DFT results

* an O vacancy in amorphous Ga-Zn oxide (Ga:Zn = 1:5), mean over samples: r²SCAN + transition-state theory (remark: a learned potential made the glass; not checked against measurements) log10 diffusion coefficient (cm²/s) of the defect with charge +2 at T = 100 °C -20.9, log10 diffusion coefficient (cm²/s) of the defect with charge +2 at T = 200 °C -16.8, log10 diffusion coefficient (cm²/s) of the defect with charge +2 at T = 300 °C -14.1, log10 diffusion coefficient (cm²/s) of the defect with charge +2 at T = 400 °C -12.2